rhombohedral SrPbSe2 (R-3m, rhombohedral), (11-20) surface, 6.5 Å thick layer / r²SCAN / γ_surf 0.72 J/m²
monoclinic Ca5S4Se (C2/m, monoclinic), (1 0 0) surface, 11.6 Å thick layer / r²SCAN / γ_surf 1.38 J/m²
Ba3IrC3N3 (P63/m), (0001) surface, 5.7 Å film / r²SCAN / γ_surf 0.56 J/m²
Co3Ga2Al (P4/mmm), (110) surface, 6.0 Å film / PET-OMat-S (machine-learned potential) / γ_surf 1.60 J/m²
orthorhombic Co3Pt3Ni2 (Immm, orthorhombic), (1 0 0) surface, 7.3 Å thick layer / GGA-PBEsol / γ_surf 2.56 J/m²
tetragonal CoPd3Ni4 (I4/mmm, tetragonal), (1 0 0) surface, 3.7 Å thick layer / HISS (remark: doubtful: it includes the strain energy of another functional's geometry) / γ_surf 1.38 J/m²
IrNiO4 (P2/c), (001) surface, 5.0 Å film / GGA-PBEsol (remark: doubtful) / γ_surf 1.16 J/m²
fluorite-type PtAl2 (Fm-3m, cubic), (3 1 1) surface, 10.7 Å thick layer / r²SCAN+SOC (remark: doubtful: it includes the strain energy of another functional's geometry) / γ_surf 1.89 J/m²
Ti3GaC (P4/mbm), (101) surface, 11.8 Å film / HISS (remark: doubtful: it includes the strain energy of another functional's geometry) / γ_surf 2.67 J/m²
La4GaSb (C2/c), (100) surface, 12.3 Å film / MACE-MPA-0 (machine-learned potential) / γ_surf 0.82 J/m²
LaIrIn2 (Cmcm), (001) surface, 4.1 Å film / rev-vdW-DF2 (remark: doubtful: it includes the strain energy of another functional's geometry) / γ_surf 1.21 J/m²
tetragonal Ti2RuAu (P4/mmm, tetragonal), (1 1 0) surface, 4.3 Å thick layer / GGA-PBEsol / γ_surf 1.89 J/m²
hexagonal Mg2NiSi (P6_3/mmc, hexagonal), (11-20) surface, 4.1 Å thick layer / HISS (remark: doubtful: it includes the strain energy of another functional's geometry) / γ_surf 1.13 J/m²
YAsO (Imm2), (100) surface, 3.9 Å film / DFT-LDA / γ_surf 0.93 J/m²
monoclinic Ca2LaSbO6 (P2_1/c, monoclinic), (0 0 1) surface, 4.1 Å thick layer / GGA-PBEsol / γ_surf 1.43 J/m²
tetragonal Sc2RuCo (P4/mmm, tetragonal), (1 1 0) surface, 6.6 Å thick layer / GGA-PBEsol / γ_surf 2.11 J/m²